Simulation summary

In₃Ga₃As₄P₂ (P3m1, No. 156) | vdW-DF-cx | average volume per atom 25 A^3/atom